First-principles data

crystal & symmetry & system & functional & remark & E$_{vac}$ − E$_{F}$ [eV] & observed \\
\hline
tetragonal AgCs$_{2}$F$_{4}$(0 0 1) surface & - & slab thickness = 14.4 Å & LDA & - & 4.29 & - \\
CaAuIn & Pnma & (100) surface, 14.6 Å film & WC & - & 2.17 & - \\
RuH & Fm-3m & (110) surface, 9.8 Å film & HSE06 & - & 4.37 & - \\
Zr$_{2}$ScP(0 1 0) surface & Cmcm & slab thickness = 10.4 Å & LDA & - & 3.90 & - \\
InPt$_{2}$Y$_{2}$(1 0 0) surface & P4/mbm & slab thickness = 15.4 Å & r2SCAN+SOC & - & 3.19 & - \\
SrZn2Al5 & Immm & (010) surface, 14.6 Å film & vdW-DF3-opt2 & - & 4.12 & - \\
AlCr$_{2}$C(11$\bar{2}$0) surface & R3m & slab thickness = 4.2 Å & r2SCAN & doubtful & 3.98 & - \\
SrMg2Pt & R3m & (11-20) surface, 11.5 Å film & vdW-DF3-opt1 & - & 3.32 & - \\
TaRb$_{2}$F$_{2}$Br$_{4}$(1 1 0) surface & C2/m & slab thickness = 17.8 Å & HSE06 & - & 3.81 & - \\
MgPt3 & Pm-3m & (111) surface, 6.8 Å film & HSE06 & - & 5.05 & - \\
Al$_{3}$CuNi & - & slab model of the (11$\bar{2}$0) surface, ≈8 Å thick, Al → In substitution at the outermost Al sites & vdW-DF2 & - & 4.48 & - \\
Bi$_{4}$Sb$_{2}$SeTe$_{8}$ & - & Si-for-Sb substitution in a sheet, on 1 of 4 sublattice sites & PBEsol & - & 4.90 & - \\
Y2Rh2In & Immm & (010) surface, 8.7 Å film & WC & - & 3.40 & - \\
NiCoZrHf(1 1 0) surface & Amm2 & slab thickness = 7.6 Å & vdW-DF2 & - & 3.70 & - \\
Ni$_{3}$Fe$_{4}$(11$\bar{2}$0) surface & R3m & slab thickness = 6.2 Å & PBEsol & - & 4.35 & - \\
A15 Mo(0 0 1) surface & - & slab thickness = 5.6 Å & r2SCAN & - & 4.07 & Mo (bcc, Im-3m): work function 4.53 eV (single crystal, (001) face) \\
Sc3GeS2 & Immm & (001) surface, 11.2 Å film & r2SCAN+SOC & - & 2.63 & - \\
Ni$_{5}$PdFe$_{4}$(1 1 0) surface & Pmmm & slab thickness = 8.2 Å & HSE06 & - & 4.60 & - \\
SnAu$_{8}$(1 0 0) surface & I4/mmm & slab thickness = 8.8 Å & LDA & - & 5.06 & - \\
Sn$_{2}$RhCa(0 0 1) surface & Cmcm & slab thickness = 3.7 Å & PBEsol & - & 4.26 & - \\
PdPt$_{2}$B(1 0 0) surface & Cmcm & slab thickness = 8.4 Å & TM & - & 5.14 & - \\
ZnPd$_{2}$Sc$_{3}$(1 1 0) surface & P4/mmm & slab thickness = 7.0 Å & HSEsol & - & 3.64 & - \\
Ir$_{3}$VTi$_{4}$(1 0 0) surface & I4/mmm & slab thickness = 10.8 Å & r2SCAN & - & 4.48 & - \\
Pd$_{3}$Mn$_{2}$(0 0 1) surface & I4/mmm & slab thickness = 15.5 Å & TM & not the ground state & 4.71 & - \\